| crystal | case | theory | remark | most negative segregation energy among the sites, from the most stable site in bulk Mo (negative = attractive) [eV] |
|---|---|---|---|---|
| bcc-Mo Σ5 (001) twist grain boundary containing F | boundary loaded with 1.01 solute atoms per nm² | RPBE | the same calculation in r2SCAN missed its lab check | -2.15 |